First-principles data

r2SCAN+rVV10 run on cesium mercury ruthenium bromide CsHgRuBr₆ [#5] finished: NV (300 K) = 2e+20 per cm³, E(VB) − E(VB−1) in the spin channel of the valence-band maximum = 0.09 eV, separation of the valence-band edges of the two spin channels = 0.31 eV
r2SCAN meta-GGA run on Ca2 O10 Si2 Ti1 Zr1 [#2] finished: main component Vzz of the EFG tensor at Ca = 5.05 ×10²¹ V/m², calcium electric field gradient (EFG) asymmetry parameter = 0.67, absolute value of eQV_zz/h at the calcium nucleus = 4.98 MHz, highest NQR transition frequency for Ca = 1.02 MHz, main component Vzz of the EFG tensor at Zr = -9.58 ×10²¹ V/m², zirconium electric field gradient (EFG) asymmetry parameter = 0.29
r2SCAN meta-GGA run on Ba-Y-Zn compound BaYZn₄ [#191] finished: imaginary dielectric function ε2 (interband only) at 0.5 eV = 57, imaginary dielectric function ε2 (interband only) at 0.75 eV = 43, imaginary dielectric function ε2 (interband only) at 1 eV = 30, imaginary dielectric function ε2 (interband only) at 1.25 eV = 20, imaginary dielectric function ε2 (interband only) at 1.5 eV = 16, imaginary dielectric function ε2 (interband only) at 2 eV = 15
r2SCAN meta-GGA run on silver gold zinc silicide AgAu₄Zn₂Si [#166] finished: reflectance at 450 nm = 73 %, reflectance at 550 nm = 75 %, reflectance at 633 nm = 77 %, reflectance at 650 nm = 78 %
r2SCAN+rVV10 run on potassium sodium bismuth chloride KNa₂BiCl₆ [#146] finished: average QTAIM atomic volume of K = 21.3 Å^3, average QTAIM atomic volume of Na = 9.2 Å^3, average QTAIM atomic volume of Bi = 20.9 Å^3, average QTAIM atomic volume of Cl = 35.6 Å^3
r2SCAN meta-GGA run on Cd1 Cl1 H1 S1 [#31] finished: volume per atom = 19.7 Å3/atom
r2SCAN meta-GGA run on strontium aluminum tin silicide Sr₃Al₂SnSi [#44] finished: avg. Bader charge (Sr) = 1.34 e, avg. Bader charge (Al) = 0.25 e, avg. Bader charge (Sn) = -2.19 e, avg. Bader charge (Si) = -2.33 e
r2SCAN+rVV10 run on potassium sodium niobium chloride KNaNbCl₆ [#163] finished: main component Vzz of the EFG tensor at Cl = 8.70 ×10²¹ V/m², chlorine electric field gradient (EFG) asymmetry parameter = 0.47, absolute value of eQV_zz/h at the chlorine nucleus = 17.2 MHz, highest NQR transition frequency for Cl = 8.90 MHz
r2SCAN meta-GGA run on La-Mg-Zn compound LaMg₄Zn₈ [#139] finished: main component Vzz of the EFG tensor at La = -4.29 ×10²¹ V/m², lanthanum electric field gradient (EFG) asymmetry parameter = 0.00, absolute value of eQV_zz/h at the lanthanum nucleus = 21.4 MHz, highest NQR transition frequency for La = 4.58 MHz, main component Vzz of the EFG tensor at Mg = -0.17 ×10²¹ V/m², magnesium electric field gradient (EFG) asymmetry parameter = 0.13
r2SCAN+U+rVV10 run on Cu5RhBr12 [C2/m] finished: plasma frequency ωp = 0.43 eV, root-mean-square Fermi velocity = 1.15 ×10⁵ m/s, ρ·λ = 338 ×10⁻¹⁶ Ω m², lowest Drude plasma frequency = 0.17 eV, largest principal plasma frequency = 0.70 eV, product of resistivity and electron mean free path along the most favourable axis = 144 ×10⁻¹⁶ Ω m²
r2SCAN meta-GGA run on PdPtAg14 [Amm2] finished: g(EF) = 0.30 per eV per atom
r2SCAN meta-GGA run on Pt6AgAuB2 [P6/mmm] finished: orbital-resolved DOS at EF for Pt 5d (eV⁻¹ per Pt atom) = 0.37, orbital-resolved DOS at EF for Ag 4d (eV⁻¹ per Ag atom) = 0.050, orbital-resolved DOS at EF for Au 5d (eV⁻¹ per Au atom) = 0.12, orbital-resolved DOS at EF for B 2p (eV⁻¹ per B atom) = 0.15
r2SCAN meta-GGA run on Zr-Fe-Ga compound ZrFeGa [#74] finished: orbital-resolved DOS at EF for Zr 4d (eV⁻¹ per Zr atom) = 0.74, orbital-resolved DOS at EF for Fe 3d (eV⁻¹ per Fe atom) = 0.70, orbital-resolved DOS at EF for Ga 4s (eV⁻¹ per Ga atom) = 0.027, orbital-resolved DOS at EF for Ga 4p (eV⁻¹ per Ga atom) = 0.18
r2SCAN meta-GGA run on Hf-Cu-In compound Hf₂CuIn [#139] finished: unscreened Drude plasma energy = 2.50 eV, first (lowest) plasmon energy = 14.02 eV, αs (opaque sample) = 45 %, fraction of daylight transmitted by a 10-nm-thick film = 30 %, hyperbolic bandwidth = 0.00 eV, ⟨ε2^inter⟩ (800–2500 nm) = 41
r2SCAN+rVV10 run on palladium fluoride PdF₅ [#15] finished: NV (300 K) = 7.7e+20 per cm³, E(VB) − E(VB−1) in the spin channel of the valence-band maximum = 0.00 eV, separation of the valence-band edges of the two spin channels = 0.19 eV
r2SCAN+rVV10 run on rubidium lead arsenide RbPbAs [#156] finished: Pb–As nearest-neighbor distance = 2.82 Å, Rb–As nearest-neighbor distance = 3.35 Å
r2SCAN meta-GGA run on Ca-Pb compound CaPb₃ [#221] finished: reflectance at 450 nm = 80 %, reflectance at 550 nm = 81 %, reflectance at 633 nm = 84 %, reflectance at 650 nm = 85 %
r2SCAN shifted to the HSE06 gap run on radium strontium scandium oxide Ra₂SrSc₂O₆ [#139] finished: static index of refraction (electronic only) = 1.96, electronic dielectric constant = 3.83, index of refraction at 589 nm = 1.99, long-wavelength birefringence = 0.020, optical anisotropy Δn (589 nm) = 0.024, Abbe number = 36
r2SCAN+rVV10 run on La3 Sb1 Te2 [#15] finished: plasma frequency ωp = 4.05 eV, root-mean-square Fermi velocity = 6.41 ×10⁵ m/s, ρ·λ = 19.8 ×10⁻¹⁶ Ω m², lowest Drude plasma frequency = 3.89 eV, largest principal plasma frequency = 4.15 eV, product of resistivity and electron mean free path along the most favourable axis = 19.0 ×10⁻¹⁶ Ω m²
r2SCAN+U+rVV10 run on potassium titanium bromide K₃TiBr₆ [#14] finished: electron band mass = 22.00 mₑ
r2SCAN meta-GGA run on LaNiPdGa2 [P4/nmm] finished: reflectance at 450 nm = 49 %, reflectance at 550 nm = 57 %, reflectance at 633 nm = 61 %, reflectance at 650 nm = 62 %
r2SCAN meta-GGA run on Fe-Ni-Pd compound Fe₄Ni₃Pd [#51] finished: plasma frequency ωp = 5.65 eV, root-mean-square Fermi velocity = 4.91 ×10⁵ m/s, ρ·λ = 10.2 ×10⁻¹⁶ Ω m², lowest Drude plasma frequency = 5.43 eV, largest principal plasma frequency = 6.06 eV, product of resistivity and electron mean free path along the most favourable axis = 8.12 ×10⁻¹⁶ Ω m²
r2SCAN meta-GGA run on LuNiH4 [Cmcm] finished: worst-axis ρ0λ = 28.8 ×10⁻¹⁶ Ω m²
r2SCAN shifted to the HSE06 gap run on O7 P1 Sc3 [#160] finished: static index of refraction (electronic only) = 1.77, electronic dielectric constant = 3.15, index of refraction at 589 nm = 1.80, long-wavelength birefringence = 0.001, optical anisotropy Δn (589 nm) = 0.001, Abbe number = 49